First-principles data

## monoclinic GeSi2N4 (P2_1/m, #11), silicon-site antimony (SbSi) (site 1 of 2), with 25% antimony
r2SCAN meta-GGA results
net spin magnetic moment per cell: 1 Bohr magnetons
maximum spin magnetic moment on a single atom: 0.301 Bohr magnetons